Calculated properties

SrAl4 (I4/mmm, No. 139) by r2SCAN => density of states within about 0.4 eV of the Fermi energy 0.252 states/eV per atom
K2Mg3Ga3 (R3m, No. 160), V_Mg^{×} (next to 4 Ga and 4 K), 32-atom cell by r2SCAN => density of states within about 0.4 eV of the Fermi energy 0.290 states/eV per atom
Li2FeCl4 (Cmmm, No. 65), Cl_Li^{×}, 28-atom cell by PBE => density of states within about 0.4 eV of the Fermi energy 0.353 states/eV per atom, DOS spin polarization near EF -58.44 %, net spin magnetisation per cell 17.75 μ_B, maximum atom-resolved spin moment 3.777 μ_B
Cd2AuAg (Fm-3m, No. 225), Zn_Au, 12.5% Zn by AM05 => density of states within about 0.4 eV of the Fermi energy 0.241 states/eV per atom
NiFe (R-3m, No. 166), V_Ni^{×}, 32-atom cell by PBE => density of states within about 0.4 eV of the Fermi energy 1.098 states/eV per atom, DOS spin polarization near EF -51.99 %, net spin magnetisation per cell 50.63 μ_B, maximum atom-resolved spin moment 2.592 μ_B
LaYRu6B4 (P6/mmm, No. 191) by r2SCAN => density of states within about 0.4 eV of the Fermi energy 0.669 states/eV per atom, ΔE_mix vs. P6/mmm LaRu3B2 and P6/mmm YRu3B2 10.70 meV atom⁻¹
ordered W0.5Mo0.5GeSi (Amm2, No. 38) by r2SCAN => density of states within about 0.4 eV of the Fermi energy 0.154 states/eV per atom
Hf2ZrAl (Pmm2), Ti substituting for Al, 25% Ti by PBEsol => density of states within about 0.4 eV of the Fermi energy 0.977 states/eV per atom
NbWCN (Pmm2), Bi substituting for W, 25% Bi by LDA => density of states within about 0.4 eV of the Fermi energy 0.270 states/eV per atom
NbMo3S3Se5 (Pm) by PBE+D3(BJ) (remark: doubtful) => density of states within about 0.4 eV of the Fermi energy 0.264 states/eV per atom
AlCo3 (Pm-3m) by optB88-vdW => density of states within about 0.4 eV of the Fermi energy 1.530 states/eV per atom, DOS spin polarization near EF -63.58 %, Hill shear modulus 41.70 GPa, Hill Young's modulus EH 116.5 GPa, maximum atom-resolved spin moment 1.282 μ_B, ΔH_mix from the Fm-3m end members Al and Co -201.2 meV atom⁻¹
TaSiC2 (R3m, No. 160), V_Si^{×}, 28-atom cell by r2SCAN => density of states within about 0.4 eV of the Fermi energy 0.263 states/eV per atom
PtSTe (P-3m1, No. 164) by PBE+D3(BJ) => density of states within about 0.4 eV of the Fermi energy 0.421 states/eV per atom
Mo6IrPt (Pm-3, No. 200) by r2SCAN => density of states within about 0.4 eV of the Fermi energy 1.039 states/eV per atom
La2CuAl7 (P4mm, No. 99), Ba_La (next to 16 Al), 10% Ba by WC => density of states within about 0.4 eV of the Fermi energy 0.348 states/eV per atom
Ga13Ge2 (R-3m, No. 166), N_Ga (next to 2 Ge), 1 in 26 by PBEsol => density of states within about 0.4 eV of the Fermi energy 0.341 states/eV per atom